Relaxed structures from a DFT study of a free-standing 1.14 nm thick (110) film of WSi2 (I4/mmm); 5 atomic layers, with 5.6 H atoms/nm² adsorbed in an ordered layer on the top face

They can include metastable forms, forms that only their symmetry keeps from distorting, and reference structures, such as a clean host or a free molecule. Many lattices were held, and may come from another functional.

A film (1 H, 10 Si and 5 W atoms), relaxed in PBEsol:
16
Lattice="4.5148 0 0 2.227 3.9273 0 0 0 24.1" pbc="T T F"
Si 2.295 1.226 7.447
Si 4.472 2.493 7.447
W 2.24 3.823 7.595
Si 1.133 0.545 9.731
Si 5.637 3.169 9.731
W 3.385 1.857 9.767
Si 2.261 1.197 12.016
Si 4.514 2.509 12.016
W 2.244 3.816 11.993
W 3.39 1.848 14.242
Si 1.144 0.54 14.302
Si 5.636 3.156 14.303
W 2.251 3.803 16.485
Si 2.301 1.199 16.59
Si 4.49 2.475 16.591
H 2.28 3.745 18.232

A film (1 H, 10 Si and 5 W atoms), relaxed in r2SCAN:
16
Lattice="4.5148 0 0 2.227 3.9273 0 0 0 24.1" pbc="T T F"
Si 2.427 1.422 7.449
Si 4.605 2.691 7.449
W 0.145 0.093 7.6
Si 1.264 0.745 9.736
Si 5.767 3.368 9.736
W 3.516 2.056 9.767
W 0.145 0.093 12.003
Si 2.391 1.401 12.027
Si 4.641 2.712 12.027
Si 1.269 0.748 14.322
W 3.516 2.056 14.257
Si 5.762 3.365 14.322
W 0.145 0.093 16.516
Si 2.43 1.424 16.606
Si 4.602 2.689 16.606
H 0.145 0.093 18.259
